DFT results

optB88-vdW gives the (110) surface of ScHfZn2 in P4/mmm (4.6 Å film) (remark: doubtful: it includes the strain energy of another functional's geometry) a surface energy of 1.83 J/m².